DFT results

Compound, Space group, Functional, Band gap pressure coefficient [meV/GPa], Calculated volumetric deformation potential of the energy gap [eV], Calculated aV (lowest direct gap) [eV], Modulus of hydrostatic compression [GPa]
cubic Li₄Al₃Ge₃O₁₂I, P4̄3n, r²SCAN, 60.3, -3.45, -3.55, 57.3